First-principles data

formula & symmetry & case & lab value & theory & remark & result \\
\hline
RhNi & R$\bar{3}$m & - & - & rVV10 & - & net magnetic moment 0.61 μB per atom \\
Mn$_{2}$S$_{3}$O$_{9}$ & P6$_{3}$/m & - & - & PBE+U & - & lattice constant a 8.082 Å; lattice constant c 7.731 Å \\
InGaB$_{2}$N$_{4}$ & Pm & - & - & PBEsol & - & volume 10.5 Å³ per atom \\
SrCd2As2 & P-3m1 & - & - & PBE+D4 & - & volume 25.7 Å³ per atom \\
Ge$_{4}$P$_{2}$BrCl & - & sheet & - & PBEsol & - & mean electron effective mass 0.50 electron masses \\
Mg2AlTaO6 & Fm-3m & - & - & PBE & doubtful & hole mass (harmonic mean over directions) 1.438 m_e \\
ordered Mg$_{0.25}$Zn$_{0.75}$O & Amm2 & -1% uniaxial strain along [010] & - & WC & - & volume 12.3 Å³ per atom \\
NaMgHBr$_{2}$ & Pmmm & - & - & PBEsol & - & mean electron effective mass 0.36 electron masses \\
ZrTiV$_{2}$Si$_{4}$ & Pmmm & - & - & PET-MAD-S 1.6 (machine-learned potential) & without LO-TO splitting & highest zone-center phonon frequency 372 cm⁻¹ \\
Sc$_{3}$InS$_{3}$Se$_{3}$ & R3m & - & - & PET-OMAD-S+D3(BJ) (machine-learned potential) & - & bulk modulus 48 GPa \\
ScGaP$_{2}$ & P3m1 & at 6 GPa & - & PBE & - & lattice constant a 3.903 Å; lattice constant c 6.640 Å; density 3.349 g/cm³; mean distance to the nearest neighbour 2.379 Å; mean distance from the Sc site to its 4 nearest neighbours 2.488 Å \\
MgCl$_{2}$ & P4$_{2}$/mnm & -1% biaxial strain in the (001) plane & - & SCAN & - & mean electron effective mass 0.38 electron masses \\
CuBiSCl$_{2}$ & Cmcm & -1% uniaxial strain along [010] & - & PBE & - & lowest optical phonon at the zone centre (negative if imaginary) -32.27 cm⁻¹ \\
RhCuAl & P3m1 & - & - & PBEsol & - & volume 13.2 Å³ per atom \\
γ′-AlCo$_{3}$ & - & - & - & MACE-MPA-0 (machine-learned potential) & - & volume 11.3 Å³ per atom \\
β-Co & - & started as Fmmm & density = 8.8 g/cm³ (fcc, 298 K), a = 3.552 Å (β, fcc, 298 K) & PBEsol & - & density 9.380 g/cm³; mean distance to the nearest neighbour 2.453 Å; lattice constant a 3.469 Å; shortest distance from Co to another atom 2.453 Å \\
Mg$_{3}$CuO$_{4}$ & Pm$\bar{3}$m & - & - & r2SCAN & - & density of states within about 0.4 eV of the Fermi level 0.170 states/eV per atom \\
Tb$_{4}$Ni$_{13}$B$_{4}$ & Cmmm & - & - & PBE & - & volume 13.4 Å³ per atom \\
Ba2CuS3 & P-6 & - & - & LDA & doubtful: it includes the strain energy of another functional's geometry & formation energy -1.12 eV per atom \\
PdNiGeSi & Pmc2$_{1}$ & - & - & MACE-MPA-0 (machine-learned potential) & - & volume 14.2 Å³ per atom \\
Mg$_{3}$SnZn$_{2}$O$_{6}$ & Cm & - & - & PBEsol & - & volume 12.9 Å³ per atom \\
Pb2MoO5 & C2/m & -1% uniaxial strain along [010] & - & PBE & - & hole mass (harmonic mean over directions) 2.316 m_e; energy relative to the unstrained cell 0.342 meV/atom; uniaxial stress, positive in tension -0.507 GPa \\
ilmenite MgSnO$_{3}$ & - & - & a = 5.234 Å (rhombohedral) & PBEsol & - & density 5.592 g/cm³; mean distance to the nearest neighbour 2.045 Å; lattice constant a 5.279 Å; lattice constant c 14.10 Å; mean distance from the Mg site to its 6 nearest neighbours 2.124 Å \\
rhombohedral RbGeI$_{3}$ & R3m & -1.5% biaxial strain in the (10-10) plane & - & vdW-DF-cx & doubtful: the k-mesh, or the interpolation on it, may be too coarse & energy relative to the unstrained cell 1.643 meV/atom \\